According to PET-OMat-S (machine-learned potential), a neutral As-on-P antisite in orthorhombic ordered GaP0.25As0.75 in Pmm2 (32-atom cell, chemical potentials of the pure elements) has a defect formation energy of 0.15 eV.

At the PET-OMat-S (machine-learned potential) level, a neutral Sb monovacancy (next to 3 Al and 1 Ga) in trigonal Al2GaSb3 in P3m1 (24-atom cell, chemical potentials of the pure elements) shows a defect formation energy of 3.01 eV.

According to DFT-PBEsol, a neutral In vacancy (next to 1 P and 3 Sb) in In2PSb in P3m1 (36-atom cell, from the pure elements) has a defect formation energy of 1.59 eV.

According to DFT-PBEsol, a neutral As vacancy in GaAlPAs in Pmm2 (32-atom cell, from the pure elements) has a defect formation energy of 3.37 eV.

According to PET-MAD-S 1.6 (machine-learned potential), a neutral Cu monovacancy (next to 2 Cu and 6 Ru) in rhombohedral Al2Cu3Ru3 in R-3m (32-atom cell, chemical potentials of the pure elements) has a defect formation energy of 1.14 eV.

According to DFT-PBE, a neutral Ti monovacancy in orthorhombic TiCrS4 in Cmmm (24-atom cell, chemical potentials of the pure elements) has a defect formation energy of 6.27 eV.

According to DFT-PBE, a neutral Ti vacancy in HfZrTiN3 in Imm2 (30-atom cell, from the pure elements) (remark: doubtful: it includes the strain energy of another functional's geometry) has a defect formation energy of 2.21 eV.

At the DFT-PBE level, a neutral native C interstitial in rhombohedral HfSiC2 in R3m (biaxially strained by +2.25% in the (0001) plane (ordered-cell indices), supercell of 28 atoms, chemical potentials of the pure elements) shows a defect formation energy of 1.48 eV.

According to r2SCAN+D4, a neutral Al vacancy (next to 2 As and 2 P) in GaAl2PAs2 in Cm (36-atom cell, from the pure elements) (remark: doubtful: it includes the strain energy of another functional's geometry) has a defect formation energy of 4.98 eV.

At the PET-OMAD-S (machine-learned potential) level, a neutral native Si interstitial in beta-tin elemental silicon in I41/amd (32-atom cell, chemical potentials of the pure elements) shows a defect formation energy of 1.73 eV.

According to PBE+D3(BJ), a neutral Sn-on-S antisite in trigonal ordered SnS0.5Se1.5 in P3m1 (24-atom cell, chemical potentials of the pure elements) has a defect formation energy of 0.93 eV.

At the DFT-PBE level, neutral Cu at an interstitial site in tetragonal ordered In0.5Al0.5P in P-4m2 (32-atom cell, chemical potentials of the pure elements) shows a defect formation energy of 1.79 eV.

According to r2SCAN+rVV10, a neutral Zr monovacancy in D019 Ni3Zr in P63/mmc (24-atom supercell, Ni-rich conditions) (remark: doubtful: it includes the strain energy of another functional's geometry) has a defect formation energy of 3.75 eV.

According to DFT (LDA), a neutral Se-on-S antisite in MoSSe in P-6m2 (under +2% of biaxial strain in the (0001) plane, 24-atom cell, from the pure elements) (remark: doubtful: it includes the strain energy of another functional's geometry) has a defect formation energy of 0.58 eV.

According to DFT-PBEsol, a neutral Co monovacancy (site 3 of 3) in tetragonal Co3RhFe4 in P4/mmm (32-atom cell, chemical potentials of the pure elements) has a defect formation energy of 1.82 eV.

At the PET-OMat-S (machine-learned potential) level, a neutral I vacancy in a sheet of MgI2 (36-atom cell, I-rich) shows a defect formation energy of 2.37 eV.